Formula & Symmetry & System & Method & Remark & Result \\
\hline
InGa4SbP4 & Cm & - & DFT (PBEsol) & - & enthalpy of formation -0.28 eV atom⁻¹ \\
SrCaMg4Al2Sn2 & Amm2 & - & DFT (r2SCAN) & - & ρ 3.301 g/cm^3; ⟨d$_{NN}$⟩ 2.906 Å; a-axis length 6.492 Å; lattice parameter b 6.498 Å; length of lattice vector c 12.31 Å; avg. NN distance at the Al site (5 neighbors) 2.812 Å \\
rhombohedral Ga$_{3}$AlBN$_{5}$ & R3m, rhombohedral & - & TASK & - & CBM effective mass 0.27 m0 \\
tetragonal Ba$_{3}$La & P4/mmm, tetragonal & - & DFT (r2SCAN) & - & enthalpy of formation 0.13 eV atom⁻¹ \\
orthorhombic Y$_{2}$Pt$_{2}$In & Immm, orthorhombic & - & optB86b-vdW & - & mean density of states in a window of roughly ±0.2 eV centred on E$_{F}$ 0.601 states/eV per atom \\
tetragonal BaPtZn$_{3}$ & I4mm, tetragonal & - & DFT (r2SCAN) & - & enthalpy of formation -0.46 eV atom⁻¹ \\
orthorhombic MgMnPt$_{2}$ & Pmmm, orthorhombic & 4.5 GPa & rSCAN & - & mean density of states in a window of roughly ±0.4 eV centred on E$_{F}$ 0.288 states/eV per atom; highest spin magnetic moment among all atomic sites 4.071 Bohr magnetons \\
CoAlGe & P4/nmm & +1% biaxial strain in the (110) plane & DFT (PBEsol) & without LO-TO splitting & maximum zone-center phonon frequency (no LO-TO splitting) 348 cm-1 \\
Sr2MgSe3 & P-3m1 & - & DFT (PBEsol) & - & CBM effective mass 0.39 m0 \\
cubic CoPdSi & F-43m, cubic & - & DFT (PBEsol) & - & bulk modulus B 196 GPa \\
Y3InO & Pm-3m & - & TPSS & - & V/N 21.6 Å³ per atom \\
hexagonal thallium cobalt trichloride & P6$_{3}$/mmc, hexagonal & (10-10)-plane biaxial strain: -2.4%, cell clamped out of plane & hybrid DFT (HSE06) & - & highest spin magnetic moment among all atomic sites 2.693 Bohr magnetons; E$_{strain}$ 5.137 meV atom⁻¹; average in-plane stress (σ$_{xx}$ + σ$_{yy}$)/2 (tensile > 0) -1.420 GPa \\